Compound  Symmetry  Case  Method  Remark  Result  experiment
MnRh2Ni6  C2/m  -  SevenNet-0 (machine-learned potential)  -  E_form 0.01 eV atom⁻¹  -
HgMgSe2  R3m  -  PET-OMat-S (machine-learned potential)  without LO-TO splitting  highest-frequency Γ mode without LO–TO splitting 258 cm-1  -
Ti2Co intermetallic  I4/mmm, no. 139  ε_[110] = -1.2%, uniaxial  hybrid DFT (HSE06)  -  calculated energy band gap 0.00 eV  unstrained Ti2Co (Fd-3m): band gap 0 eV (a metal, no gap)
HfTiZr2O2 (hafnium titanium zirconium oxide)  P1, no. 1  under 4.5 GPa  DFT (r2SCAN)  -  cell parameter a 5.963 Å; unit-cell edge length b 5.966 Å; lattice parameter c 6.314 Å; calculated density 8.374 g/cm3; mean NN distance 2.220 Å; shortest Zr–neighbor distance in the first coordination shell 2.239 Å  -
BaSr3O4 (barium strontium oxide)  Pm-3m, no. 221  -  DFT (r2SCAN)  -  cell volume per atom 18.3 Å^3/atom  -
Hf3InO (hafnium indium oxide)  Cmcm, no. 63  (001) biaxial strain, ε = +3%  DFT (r2SCAN)  -  cell volume per atom 18.1 Å^3/atom  -
UPt intermetallic  Cmcm, no. 63  (001) biaxial strain, ε = +2.4%  DFT (PBEsol)  doubtful: a label or description may not fit the structure that was computed  max. atomic spin moment ms 0.889 μB  -
BaCaBi intermetallic  P4/nmm, no. 129  -  mBEEF  -  electronic density of states near the Fermi level (within about 0.2 eV) 1.488 states/eV per atom  -
PdAuP2  P-3m1  at 2 GPa  DFT (r2SCAN)  -  cell volume per atom 16.7 Å^3/atom  -
Li2ZnGeS4  Pmn21  -  DFT-LDA  -  directionally averaged hole effective mass (harmonic mean) 0.792 m_e  -
Y4Ir3Au intermetallic  P4/mmm, no. 123  -  r2SCAN-L  -  cell volume per atom 20.9 Å^3/atom  -
YRu3B2  P6/mmm  -  AM05  -  electronic density of states near the Fermi level (within about 0.2 eV) 0.618 states/eV per atom  -
Tl4CdHgSi2Te8  P-42m, no. 111  -  vdW-DF-cx  doubtful  me* 0.17 m_e  -
Sr3Si2O7  I4/mmm, no. 139  -  SevenNet-0 (machine-learned potential)  -  Debye temperature (elastic) 593.6 K  -
MnPtS2 (manganese platinum sulfide)  R-3m, no. 166  -  PET-OMat-S (machine-learned potential)  -  elastic modulus C44 46.43 GPa; isotropic Poisson ratio (VRH) 0.282; aggregate compressional wave velocity VP 4.440 km s⁻¹; aggregate shear-wave velocity VS 2.447 km s⁻¹; Debye temperature (elastic) 322.8 K  -
Fe3Ir intermetallic  Immm, no. 71  -  vdW-DF-C09  doubtful: it includes the strain energy of another functional's geometry  E_form 0.00 eV atom⁻¹  -
Sn3Ge5 (tin germanide)  P-43m, no. 215  -  PET-OMat-S (machine-learned potential)  -  lowest optical-branch frequency at the BZ center (negative for an imaginary mode) 45.06 cm-1  -
Gd2CN2O2  P-3m1  -  DFT (PBEsol)  -  cell volume per atom 14.2 Å^3/atom  -
CdZn7S5Se3  P3m1, no. 156  -  hybrid DFT (HSE06)  doubtful: it includes the strain energy of another functional's geometry  E_form -0.87 eV atom⁻¹  -
CoPtF6  R-3  -  DFT (PBEsol)  -  max. atomic spin moment ms 2.603 μB  -
ThCuPO  P4/nmm, no. 129  (110) biaxial strain, ε = +1%  DFT (r2SCAN)  -  electronic density of states near the Fermi level (within about 0.2 eV) 0.035 states/eV per atom; strain-induced change in total energy 2.206 meV/atom; mean in-plane stress (negative in compression) 2.382 GPa  -
K5HF4  R-3m, no. 166  -  DFT (PBEsol)  -  E_form -2.22 eV atom⁻¹  -
Rb2CuMnCl6 (rubidium copper manganese chloride)  P-3m1, no. 164  -  revTPSS  -  magnetization M 0.50 μB/atom  -
Ta2VFe3  R-3m  -  SevenNet-0 (machine-learned potential)  -  lowest optical-branch frequency at the BZ center (negative for an imaginary mode) 70.11 cm-1  -